DFT results

r²SCAN predicts that half-Heusler NbCoSb [F-43m] has a net moment of 0.33 μB per atom.
r²SCAN gives Nb5Fe3 [P4/mmm] an energy of formation of 0.06 eV per atom.
r²SCAN+rVV10 gives orthorhombic TiO(CO$_3$) [Imma] an energy of formation of -2.33 eV per atom.
r²SCAN gives rhombohedral Ta$_2$RhZn [R-3m] (spin-restricted) an energy of formation of -0.15 eV per atom.
SCAN predicts that tetragonal Sr$_2$RuNbO$_6$ [I4$_1$22] has a volume of 12.5 Å³ per atom.
r²SCAN predicts that rhombohedral NaCa$_6$Mn$_7$Te$_{14}$ [R-3] has a volume of 28.4 Å³ per atom.
r²SCAN predicts that Mo2AlGe3 [P1] has a volume of 14.9 Å³ per atom.
r²SCAN gives orthorhombic Cr$_6$B [Cmcm] a volume of 11.9 Å³ per atom.
PBEsol predicts that tetragonal MnRhAl$_2$ [I4/mmm] has a density of 6.72 g/cm³ and a states at Fermi level of 0.58 per eV per atom.
r²SCAN predicts that rhombohedral Nb$_2$MoZn$_6$ [R-3m] has an energy of formation of -0.18 eV per atom.
r²SCAN gives orthorhombic magnesium scandium sulfide [Cmmm] an energy of formation of -1.94 eV per atom.
r²SCAN gives triclinic Ca$_2$Fe$_3$RuSi$_4$(1 1 -1) surface [P1] a surface energy of 1.40 J/m².
r²SCAN gives Nb3C [P-31m] a net moment of 0.00 μB per atom.
r²SCAN+rVV10 gives rhombohedral magnesium carbodiimide [R-3m] (spin-restricted) a volume of 10.7 Å³ per atom.
r²SCAN+rVV10 predicts that Pm3TlC [Pm-3m] (remark: 4f levels left out) has a theoretical band gap of 0.00 eV.
r²SCAN+U predicts that Li2Cr2B4O9(OH)3 [Pc] has a net moment of 0.00 μB per atom.